Formula, Space group, Functional, Result
PtCuSi2, P21/m, r2SCAN, mass density 9.15 g/cm^3; energy above the convex hull of competing phases 74 meV/atom; cohesive energy (E_coh) 5.02 eV atom⁻¹; density of states at the Fermi level 0.25 per eV per atom
Ac₄Ga₂PN₅, C2/c, r²SCAN+rVV10, mass density 8.41 g/cm^3; energy above the convex hull of competing phases 122 meV/atom; cohesive energy (E_coh) 5.22 eV atom⁻¹
Hf₃Pb₂C₂, R3̄m, r2SCAN, mass density 12.43 g/cm^3; energy above the convex hull of competing phases 89 meV/atom; cohesive energy (E_coh) 6.37 eV atom⁻¹; density of states at the Fermi level 0.45 per eV per atom
AgTa₂S₄, P6₃/mmc, r²SCAN+rVV10, mass density 7.19 g/cm^3; energy above the convex hull of competing phases 9 meV/atom; cohesive energy (E_coh) 5.63 eV atom⁻¹; density of states at the Fermi level 0.37 per eV per atom